At the r²SCAN+U level, hollandite-type manganese dioxide shows a highest phonon frequency ω_max of 810 cm⁻¹, an average phonon frequency of 448 cm⁻¹, a Debye temp. (from avg. phonon frequency) of 860 K, a largest phonon band gap of 36 cm⁻¹, an E_ZPE of 83.4 meV atom⁻¹ and a constant-volume specific heat capacity at 298 K of 0.584 J/(g K). According to DFT (r2SCAN), tetragonal RbK2Zn2F7 (I4/mmm) has a highest phonon frequency ω_max of 500 cm⁻¹, a maximum ω_LO(Γ) of 459 cm⁻¹, an average phonon frequency of 205 cm⁻¹, a Debye temp. (from avg. phonon frequency) of 393 K, a largest phonon band gap of 0 cm⁻¹ and an E_ZPE of 38.1 meV atom⁻¹.